Computed values

Ge, doped with 10^20.27 cm⁻³ Ga, grown at 720 °C was studied in VASP (PBEsol with hybrid band edges), where its log10 p (cm^-3) equals 20.27. CuI:Li ([Li] = 10^15 cm⁻³, growth temperature 250 °C, anion share 1) was studied in VASP (PBEsol with hybrid band edges), where its log10 p (cm^-3) equals 19.19 and its common logarithm of the compensating charge per cubic centimetre equals 16.81. Cu2O, doped with 10^15 cm⁻³ N, grown at 600 °C with anion share 1 was studied in our DFT code (r2SCAN), where its log10 p (cm^-3) equals 19.14, its common logarithm of the compensating charge per cubic centimetre equals 13.69 and its dopant supersaturation equals -0.0526 eV. BP:Be ([Be] = 10^18.5 cm⁻³, growth temperature 1100 °C, anion share 1) was studied in VASP (PBEsol), where its log10 p (cm^-3) equals 18.28, its common logarithm of the compensating charge per cubic centimetre equals 15.33 and its dopant supersaturation equals -0.0855 eV. Ge with 10% Si, doped with 10^18 cm⁻³ Ga, grown at 900 °C was studied in VASP (PBEsol), where its log10 p (cm^-3) equals 18.89. ZnTe, doped with 10^18.5 cm⁻³ P, grown at 350 °C with anion share 0 was studied in VASP (PBEsol with hybrid band edges), where its log10 p (cm^-3) equals 18.34, its common logarithm of the compensating charge per cubic centimetre equals 17.04, its log₁₀ of the solubility C_sol in cm⁻³ equals 17.12 and its dopant supersaturation equals 0.329 eV. Within VASP (PBEsol with hybrid band edges), GaAs, doped with 10^18.85 cm⁻³ Be, grown at 625 °C with anion share 1 and 10^−3 bar of hydrogen, annealed at 500 °C is found to have a log10 p (cm^-3) of 18.83, an acceptor level above the valence band maximum of 0.0202 eV, a log₁₀ of the solubility C_sol in cm⁻³ of 19.39 and a dopant supersaturation of -0.193 eV. Within HSE06 defect energies in mass action, WS2:Nb ([Nb] = 10^20 cm⁻³, growth temperature 900 °C, anion share 0.7) is found to have a log10 p (cm^-3) of 19.02 and a dopant supersaturation of -0.397 eV. Si:In ([In] = 10^17.25 cm⁻³) grown at 1200 °C was studied in VASP (PBEsol with hybrid band edges), where its log10 p (cm^-3) equals 17.05, its common logarithm of the compensating charge per cubic centimetre equals 13 and its log₁₀ of the solubility C_sol in cm⁻³ equals 17.68. Within HSE (33% exact exchange) defect energies in mass action, SnS:Li ([Li] = 10^18.7 cm⁻³, growth temperature 300 °C, anion share 0.9) is found to have a log10 p (cm^-3) of 18.70, a common logarithm of the compensating charge per cubic centimetre of 12.24, a log₁₀ of the solubility C_sol in cm⁻³ of 19.23 and a dopant supersaturation of -0.125 eV. WSe2:Nb ([Nb] = 10^20.7 cm⁻³, growth temperature 700 °C, anion share 0.6) was studied in VASP (PBEsol with hybrid band edges), where its log10 p (cm^-3) equals 20.70, its log₁₀ of the solubility C_sol in cm⁻³ equals 20.46 and its dopant supersaturation equals 0.117 eV. Ge:Al ([Al] = 10^20.2 cm⁻³) grown at 720 °C was studied in HSE (25% exact exchange in Si, 33% in Ge) defect energies with mass action, where its log10 p (cm^-3) equals 20.20 and its dopant supersaturation equals -0.179 eV.